Calculated properties

r²SCAN gives O8V4Y (P21/c) a total magnetic moment per atom of 0.5 μB per atom.
r²SCAN+rVV10 predicts that FeIn2Te4 (P-3m1) has a G-modulus of 14 GPa and an elastic modulus (E) of 36 GPa.
r²SCAN predicts that CuSi2W (P4/nmm) has a ρ_calc of 9.63 g cm⁻³, an energy above the convex hull of competing phases of 47 meV atom⁻¹, an energy of cohesion of 5.49 eV/atom and a total DOS at the Fermi energy of 0.18 per eV per atom.
r²SCAN predicts that Ga5Ge3 (C2/m) has a ρ_calc of 5.63 g cm⁻³, an energy above the convex hull of competing phases of 48 meV atom⁻¹, an energy of cohesion of 3.18 eV/atom and a total DOS at the Fermi energy of 0.16 per eV per atom.
r²SCAN+rVV10 gives BiFrPo2 (R-3m) a theoretical band gap of 0.7 eV.
r²SCAN gives BaCr2SnS5 (P-1) an atomic volume of 25 Å3/atom.
r²SCAN predicts that Yb (Fm-3m) has a total magnetic moment per atom of 0.0 μB per atom.
r²SCAN gives CrMgSi (P4/nmm) a formation energy per atom of -0.1 eV/atom.
r²SCAN0 gives parawollastonite (CaSiO3) (P21/c) a total magnetic moment per atom of 0.0 μB per atom.
r²SCAN predicts that AsCrMg (P4/nmm) has a ρ_calc of 4.74 g cm⁻³, an energy above the convex hull of competing phases of 63 meV atom⁻¹, an energy of cohesion of 3.16 eV/atom and a total DOS at the Fermi energy of 0.01 per eV per atom.
r²SCAN gives the (021) O6Sr3V surface (Cmc21) (remark: may be polar) a γ_surf of 0.6 J/m².
r²SCAN+U predicts that CrO3Ti (P-1) has an atomic volume of 10 Å3/atom.
r²SCAN+rVV10 gives Hg3AsSe4Br (P63mc) a total magnetic moment per atom of 0.0 μB per atom.
r²SCAN gives MoO (R-3m) a ρ_calc of 7.13 g cm⁻³, an energy of cohesion of 5.48 eV/atom and a total DOS at the Fermi energy of 0.457 per eV per atom.
r²SCAN+rVV10 predicts that Bi2Sb (P-3m1) has a ρ_calc of 8.80 g cm⁻³, an energy above the convex hull of competing phases of 11 meV atom⁻¹, an energy of cohesion of 2.63 eV/atom and a total DOS at the Fermi energy of 0.07 per eV per atom. Experiment gives Bi2Sb (R-3m) a density of 8.886 g/cm³ (287.15 K, specific gravity of Bi-Sb alloy).
HSE06 gives AlF6Li3 (C2/m) a theoretical lowest direct bandgap of 10.63 eV.